Simulation summary

Within HSE06 hybrid DFT, substitutional yttrium on the hafnium site in a monoclinic HfO2(010) capacitor with two Mo(110) electrodes and 5.6 extra oxygen atoms per square nanometer (site in the monoclinic-phase HfO2 film with 7 O bonds, 10.5 Å from the electrode's outermost plane at interface 2, 9.4×10¹³ cm⁻²) (remark: one site in one model) is found to have a stable charge state for E_F at the electrode Fermi level of -1 e, a Bader electron transfer from the defect to the electrode of -0.39, an Y–O bond length, the shortest bond of the Y atom of 2.160 angstrom and a net Bader charge of the Y atom of 2.26 e.
Within HSE06 hybrid DFT, La on Hf's site in a stack of monoclinic HfO2(010) between TiN(001) electrodes with 3.7 more O per nm² (8.4 Å from the electrode's outer plane at interface 1, in the monoclinic HfO2, at a site bonded to 7 O, 9.4×10¹³ per cm²) (remark: one site in one model) is found to have a stable charge state for E_F at the electrode Fermi level of -1 e, a Bader electron transfer from the defect to the electrode of -0.41, a La–O bond length, the shortest bond of the La atom of 2.240 angstrom and a net Bader charge of the La atom of 2.18 e.